rhombohedral Co3IrGeSi3 (space group R3), at 7.5 GPa; WC; theoretical band gap: 0.00 eV
tetragonal Ti2CO2 (space group I-4m2); r2SCAN; theoretical smallest direct gap: 1.198 eV